formula & symmetry & case & method & remark & result & experiment \\
\hline
AgSn2 & Fm-3m & (111) surface, 15.7 Å film & PBE & - & surface energy 0.44 J/m2 & - \\
Li & Fm-3m & (001) surface, 6.5 Å film & PET-OMat-S (machine-learned potential) & - & surface energy 0.43 J/m2 & - \\
zinc-blende GaP(1 1 0) slab & F$\bar{4}$3m & d$_{slab}$ = 3.8 Å & PET-OMat-S (machine-learned potential) & - & surface energy 0.58 J/m2 & surface energy 1.5 J/m² (single crystal, (110) face, indentation bend fracture) \\
Ti$_8$Si$_5$Ge$_3$ & P2/m & - & PBEsol & - & density of states within about 0.4 eV of the Fermi level 0.572 states/eV per atom & - \\
MoReS$_4$ & Pmmn & - & PBE+D3(BJ) & - & formation energy -0.72 eV/atom & - \\
A15 Ti3Ir & Pm-3n & Pt substituting for Ir, 1 in 8 & SevenNet-0 (machine-learned potential) & - & substitution energy -0.05 eV & - \\
tetragonal γ-LiAlO$_2$ & - & neutral vacant Li site, 32 atoms per supercell & PBEsol & - & net spin moment of the cell 1 μB; largest spin moment on one atom 0.142 μB & - \\
orthorhombic Bi$_2$Se$_3$ & Pnma & 2D form, thickness 1 layer & PET-OMAD-S+D3(BJ) (machine-learned potential) & doubtful: it relaxed to a cell whose proportions differ from the given one's by over 8% & cleavage energy 0.94 J/m2 & - \\
SrSnP(1 0 0) slab & P4/nmm & d$_{slab}$ = 6.5 Å & PBEsol & - & density of states within about 0.2 eV of the Fermi level 0.249 states/eV per atom & - \\
RuCuAl$_4$(1 0 0) slab & P4/nmm & d$_{slab}$ = 8.3 Å & SevenNet-0 (machine-learned potential) & - & surface energy 1.04 J/m2 & - \\
GeSi$_3$ & P2/m & - & HSE06@PBE & - & theoretical band gap 0.77 eV & - \\
Ti3CN2 & P-3m1 & neutral Ti vacancy (next to 3 C and 3 N), 24-atom cell & PBE & - & density of states within about 0.4 eV of the Fermi level 0.253 states/eV per atom & - \\
GaAlAs$_2$(1 0 0) slab & Pmn2$_1$ & d$_{slab}$ = 6.1 Å & PBE & - & surface energy 0.60 J/m2 & - \\
TiNbRu$_2$(1 1 0) slab & P4/mmm & d$_{slab}$ = 8.6 Å & PBEsol & - & surface energy 2.51 J/m2 & - \\
Hf$_2$Ti$_2$NbN$_5$(0 1 0) slab & Imm2 & d$_{slab}$ = 4.4 Å & r²SCAN & - & work function 2.65 eV & - \\
K2WBr3Cl3 & Fmm2 & - & PBE & doubtful & density of states within about 0.4 eV of the Fermi level 0.768 states/eV per atom & - \\